DFT results

Compound; Space group; Functional; Energy of mixing from MgBeSi2As4 and MgBeSi2P4 in the I-4 structure [meV/atom]
BeMgSi2As3P; P1, triclinic; HSE03; 3.059